## VB [Fm-3m, cubic]
GGA-PBEsol results
elastic constant C44: 104.3 GPa
Voigt-Reuss-Hill Poisson ratio ν_VRH: 0.247
speed of sound (longitudinal, polycrystalline): 9.153 km/s
polycrystalline transverse sound velocity: 5.305 km/s
Debye temperature (elastic): 826.2 K